TASK on r²SCAN geometries run on ZnO (space group P63mc) with 1.39% Zr occupancy of the Zn sites (5.9×10²⁰ Zr atoms per cm³), periodic dopants in charge state q = 0, undoped lattice parameters from r2SCAN, w/o SOC (remark: not checked against measurements) finished: electron Fermi energy referenced to the conduction band edge = 1.135 eV
TASK on r²SCAN geometries run on rhombohedral InGaZnO₄ (R3m) with Hf substituting for 25% of the In (3.1×10²¹ dopants per cm³), crystal with separate Ga and Zn layers, neutral dopants in a periodic supercell, undoped r2SCAN lattice parameters, without SOC (remark: not checked against measurements) finished: Fermi level relative to the conduction band minimum in the rigid-band model of the undoped host with the same number of electrons = 1.899 eV, N(EF) of the undoped host with rigid bands filled to the same electron concentration = 3.3e+21 per eV per cm³
TASK on r²SCAN geometries run on R3m InGaZnO₄ with Sb substituted for 6.25% of the Zn atoms (7.7×10²⁰ cm⁻³), periodically doped crystal, Ga and Zn segregated by layer, neutral dopants in a Cs configuration, cell held at the pristine r2SCAN size and shape, no spin-orbit interaction (remark: not checked against measurements; the Fermi level is uncertain) finished: electron Fermi energy referenced to the conduction band edge = 0.734 eV
HSE06 on r²SCAN geometries run on F-43m InP host with selenium incorporated at 3.12% of the phosphorus lattice positions (6.1×10²⁰ cm⁻³), periodically repeated neutral impurity, at the pure host's r2SCAN+rVV10 lattice constants, SOC not included (remark: not checked against measurements) finished: Fermi level relative to the conduction band minimum in the rigid-band model of the undoped host with the same number of electrons = 0.979 eV, N(EF) of the undoped host with rigid bands filled to the same electron concentration = 3.7e+21 per eV per cm³